{"formula": "quartz (silicon(IV) oxide)", "sg": "P3_221, trigonal", "case": "pair made of interstitial sodium and a boron-for-silicon substitution, q = +1, S = 1/2, approximately C1 symmetry", "xc": "DD-PBE0 on HSE06 geometries", "remark": "not fully relaxed", "net spin on all the B atoms [electrons]": 0.00, "net spin on all the Na atoms [electrons]": 0.00, "net spin on all the O atoms [electrons]": 1.01, "net spin on all the Si atoms [electrons]": -0.01}
{"formula": "BN (boron nitride)", "sg": "F-43m, cubic", "case": "iron-for-boron substitution, -1 charge state, S = 2, approximate D2d symmetry", "xc": "DD-PBE0 on HSE06 geometries", "net spin on all the B atoms [electrons]": 0.17, "net spin on all the Fe atoms [electrons]": 3.32, "net spin on all the N atoms [electrons]": 0.51}